Simulation summary

DFT (r2SCAN) run on orthorhombic ordered ScSe0.25S0.75 (Cmmm) finished: elastic shear modulus = 55 GPa, Young's modulus of elasticity = 140 GPa
DFT (r2SCAN) run on orthorhombic ScZr2N2 (Immm) finished: magnetic moment = 0.0 Bohr magnetons per atom
r2SCAN+rVV10 run on monoclinic MgBe2Se3 (Cc) finished: mean atomic volume = 20 Å3/atom
r2SCAN+U run on SrV8O20 (P1) (remark: the magnetic order is undecided) finished: magnetic moment = 0.1 Bohr magnetons per atom
DFT (r2SCAN) run on trigonal TaMn3(11-22) surface (P3m1) finished: surface formation energy = 2.3 J/m2
DFT (r2SCAN) run on YMnO3 (P63cm) (remark: the magnetic order is undecided) finished: magnetic moment = 0.3 Bohr magnetons per atom; vs measured: YMnO3 (hexagonal, P63cm): saturation moment per atom = 0.04 μB (in a saturating field, average per Mn over oxygen-deficient strained film on Al2O3 with coexisting ferromagnetic and antiferromagnetic regions, SQUID magnetometry)
r2SCAN+DMFT at 600 K with U = 8.2 eV, paramagnetic run on orthorhombic Ba10Cu5O17 (Immm), u: 8.2, double counting: following, bands: r2scan, kelvin: 600 finished: PM-state E_gap (DMFT) = 0.0 eV, DMFT mass renormalization = 1.19, Sommerfeld constant per formula unit calculated within DMFT = 10.8 mJ/(mol K²), largest persistent on-site moment along one axis in the paramagnetic DMFT solution = 0.12 Bohr magnetons, maximum root-mean-square z component of the instantaneous local moment in DMFT = 0.941 Bohr magnetons
DFT (r2SCAN) run on chalcopyrite BeSnAs2(114) surface (I-42d) (remark: may be polar) finished: surface formation energy = 0.9 J/m2
hybrid DFT (HSE06) run on perovskite gadolinium scandate finished: calculated smallest valence-to-conduction band separation at the same k-point = 6.19 eV
UppASD on a fit to orders in HSE06 run on perovskite manganese titanate finished: Néel temperature T_N adopted in atomistic spin dynamics (ASD) = 38 K
DFT (r2SCAN) run on AlSiCN (Pca21) finished: magnetic moment = 0.0 Bohr magnetons per atom
DFT (r2SCAN) run on hexagonal CaNi3Ga2 (P63/mmc) finished: elastic shear modulus = 43 GPa, Young's modulus of elasticity = 111 GPa
r2SCAN+U run on tetragonal Sr3V2O7 (I4/mmm) finished: ΔH_f = -3.0 eV atom⁻¹
r2SCAN+rVV10 run on tetragonal Sr2TeF2 (I4/mmm) finished: magnetic moment = 0.0 Bohr magnetons per atom
G0W0@r2SCAN run on monoclinic KC6O3NH4 (P21/c) finished: calculated smallest direct gap from G0W0 with spin-orbit coupling = 5.77 eV, calculated difference between the direct and fundamental band gaps (G0W0+SOC) = 0.50 eV
DFT (r2SCAN) run on weberite-type Na2Te2O7 finished: bulk modulus = 112 GPa
DFT (r2SCAN) run on TiMnFe4 (F-43m) finished: mean atomic volume = 13 Å3/atom
r2SCAN+U run on ZnCoSi2O6 (C2/c) finished: largest atom-resolved magnetic moment = 2.62 Bohr magnetons, magnetisation μ_0M = 0.00 T, E(lowest non-FM order) − E(FM) = -1 meV per magnetic atom
r2SCAN+U run on triclinic AlVO3 (P-1) finished: density = 4.03 g/cm^3, energy above the lowest-energy combination of other phases = 25 meV per atom
DFT (r2SCAN) run on La3Te4 (I-43d) finished: magnetic moment = 0.0 Bohr magnetons per atom
r2SCAN+rVV10 run on tetragonal AgCuI2 (I-42d) finished: ΔH_f = -0.2 eV atom⁻¹
DFT (r2SCAN) run on B20 nickel monosilicide finished: ΔH_f = -0.4 eV atom⁻¹; vs measured: NiSi (Pnma): formation enthalpy = -89.6 kJ/mol, or -0.464 eV/atom (298 K)
r2SCAN0 run on NaRaP3O9·3H2O (P-1) finished: calculated band-gap energy = 8.3 eV
DFT (r2SCAN) run on Pd2MnIn (Fm-3m) finished: calculated band-gap energy = 0.0 eV